Calculated properties

Formula & System & Theory & Quadrupole coupling eQVzz/h of ⁷⁵As [MHz] & Net spin on the atom (in its Voronoi cell) [electrons] \\
\hline
zincblende gallium arsenide & Ga–N defect pair (Ga(As)–N(As)), charge -1, spin 1/2, about C1 symmetry, nucleus: As with 4 Ga at 2.46 to 2.51 Å, 3.88 Å from the atom with the most spin & PBEsol on HSE06 geometries & 27.6 & 0.055 \\